When Rb2NaIrBr6 (space group Fm-3m, No. 225) (spin polarization neglected) is calculated with DFT (r2SCAN), the ΔEf is -1.30 eV/atom.